crystal	symmetry	case	theory	refractive index at 1064 nm (for photon energies below the direct gap)	optical birefringence at λ = 1064 nm (provided ħω is below the direct bandgap)
ordered Hg₀.₅Zn₀.₅As₂	Pc	gap: own, wavelength: 1064, thickness: 500	r2SCAN with independent particles and HSEsol's gap, at 1064 nm	3.67	0.095